Calculated properties

With r²SCAN, we obtain for Li(i)-Ca(Ga) in β-Ga2O3 (charge 0, on the Ga site with 6 O at 1.94 to 2.07 Å, atom: Ca with 6 O at 2.16 to 2.33 Å, part of the defect) a Bader charge of Ca (ground state) of 1.56 e. Calculations on the first intermediate in the aqueous cleavage of the Si-Si bond of Si(SiH3)(OH)2-SiH3 (a cluster model of silicon) by HF (6 further explicit waters, etchant at 1 mol/L, associative path; at this point: adduct) with B3LYP-D4/C-PCM yield a Si-Si distance (bond to the leaving group) of 2.359 Å, a Si-F distance (new bond) of 1.795 Å and an angle between the new bond and the bond to the leaving group of 87 degrees.